Calculated properties

NaInTe in Cmcm
functional: r²SCAN shifted to the HSE06 gap with spin–orbit coupling
index of refraction along a at a wavelength of 589 nm: 3.31
real part of the refractive index for E ∥ b at 589 nm: 3.31
n (E ∥ c, λ = 589 nm): 1.68

Rb3PmTb2Te6 in C2/m
functional: r²SCAN+rVV10 shifted to the HSE06 gap
index of refraction at 589 nm for light polarized perpendicular to the ab-plane: 2.58
real part of the refractive index for E ∥ b at 589 nm: 2.88
index of refraction along a at a wavelength of 589 nm: 2.88

TeSe2O6 in R3
functional: r²SCAN shifted to the HSE06 gap with spin–orbit coupling
ordinary index no at 589 nm (E ⊥ c): 2.65
n (E ∥ c, λ = 589 nm): 2.20

ordered CaI1.5Cl0.5 in C2/m
functional: r²SCAN+rVV10 shifted to the HSE06 gap
refractive index (589 nm, nearly ⊥ bc plane): 1.89
refractive index n for 589 nm light polarised at 6° to the c axis: 1.91
real part of the refractive index for E ∥ b at 589 nm: 1.91

TlInGeCl6 in P312
functional: r²SCAN+rVV10 shifted to the HSE06 gap
ordinary index no at 589 nm (E ⊥ c): 2.00
n (E ∥ c, λ = 589 nm): 1.99

Bi2TeSCl2 in P3m1
functional: r²SCAN+rVV10 shifted to the HSE06 gap
ordinary index no at 589 nm (E ⊥ c): 3.33
n (E ∥ c, λ = 589 nm): 2.86

K3LiPa2S6 in C2/m
functional: r²SCAN+rVV10 shifted to the HSE06 gap
index of refraction at 589 nm for light polarized perpendicular to the ab-plane: 2.14
real part of the refractive index for E ∥ b at 589 nm: 2.28
index of refraction along a at a wavelength of 589 nm: 2.28

RaIn2F8 in C2/m
functional: r²SCAN shifted to the HSE06 gap
refractive index n for 589 nm light polarised at 36° to the c axis: 1.59
principal refractive index at 589 nm (28° from a): 1.60
real part of the refractive index for E ∥ b at 589 nm: 1.61

La2SiO4Te in Pbcm
functional: r²SCAN shifted to the HSE06 gap
index of refraction along a at a wavelength of 589 nm: 2.46
real part of the refractive index for E ∥ b at 589 nm: 2.45
n (E ∥ c, λ = 589 nm): 2.41

Pb2ZnNpO8 in Cmmm
functional: r²SCAN shifted to the HSE06 gap
index of refraction along a at a wavelength of 589 nm: 2.31
real part of the refractive index for E ∥ b at 589 nm: 2.24
n (E ∥ c, λ = 589 nm): 2.44

NaHIBr in Cm
functional: r²SCAN+rVV10 shifted to the HSE06 gap
real part of the refractive index for E ∥ b at 589 nm: 1.73
refractive index along a* (λ = 589 nm): 1.73
n (E ∥ c, λ = 589 nm): 2.28

Cs2Mg(SeO3)2 in R-3m
functional: r²SCAN shifted to the HSE06 gap
ordinary index no at 589 nm (E ⊥ c): 1.85
n (E ∥ c, λ = 589 nm): 1.72

C4H8N2O3 in P21/c
functional: r²SCAN+rVV10 shifted to the HSE06 gap
refractive index n for 589 nm light polarised at 37° to the c axis: 1.51
principal refractive index at 589 nm (52° from a): 1.68
real part of the refractive index for E ∥ b at 589 nm: 1.71

K3Bi3PuS8 in R-3m
functional: r²SCAN+rVV10 shifted to the HSE06 gap
ordinary index no at 589 nm (E ⊥ c): 2.87
n (E ∥ c, λ = 589 nm): 2.49

C12H12Ag2CoN8 in P-421c
functional: r²SCAN+rVV10 shifted to the HSE06 gap
ordinary index no at 589 nm (E ⊥ c): 1.79
n (E ∥ c, λ = 589 nm): 1.77

C10H9ClN2O4 in P21
functional: r²SCAN+rVV10 shifted to the HSE06 gap
real part of the refractive index for E ∥ b at 589 nm: 1.60
refractive index n for 589 nm light polarised at 28° to the c axis: 1.86
principal refractive index at 589 nm (44° from a): 1.97

FeInNpO6 in P42nm
functional: r²SCAN+U shifted to the HSE06 gap
ordinary index no at 589 nm (E ⊥ c): 2.36
n (E ∥ c, λ = 589 nm): 2.48

Mn3Cr(PO4)4 in Pm
functional: r²SCAN+U shifted to the HSE06 gap
principal refractive index at 589 nm (20° from a): 1.86
real part of the refractive index for E ∥ b at 589 nm: 1.95
refractive index n for 589 nm light polarised at 21° to the c axis: 2.01

Cs2GeTe3O12 in R-3m
functional: r²SCAN shifted to the HSE06 gap
ordinary index no at 589 nm (E ⊥ c): 1.92
n (E ∥ c, λ = 589 nm): 1.97

Ti2Pd2GaBi in I-42d
functional: r²SCAN shifted to the HSE06 gap with spin–orbit coupling
ordinary index no at 589 nm (E ⊥ c): 4.72
n (E ∥ c, λ = 589 nm): 4.46

AcFeSbO6 in P-31c
functional: r²SCAN+U shifted to the HSE06 gap
ordinary index no at 589 nm (E ⊥ c): 2.27
n (E ∥ c, λ = 589 nm): 2.09

RbH2AsO3Se in Cm
functional: r²SCAN shifted to the HSE06 gap
principal refractive index at 589 nm (32° from a): 1.72
real part of the refractive index for E ∥ b at 589 nm: 1.72
refractive index n for 589 nm light polarised at 14° to the c axis: 1.95

Lu3(SeO3)4F in P63
functional: r²SCAN shifted to the HSE06 gap
ordinary index no at 589 nm (E ⊥ c): 1.83
n (E ∥ c, λ = 589 nm): 1.86

Cs2La2PaS6 in C2/m
functional: r²SCAN+rVV10 shifted to the HSE06 gap
index of refraction at 589 nm for light polarized perpendicular to the ab-plane: 2.07
index of refraction along a at a wavelength of 589 nm: 2.55
real part of the refractive index for E ∥ b at 589 nm: 2.62